{"formula": "cubic double perovskite Ba2ScTaO6", "xc": "a search for surface states (r2SCAN)", "computed extent of occupied surface states into the band gap [eV]": 0.90}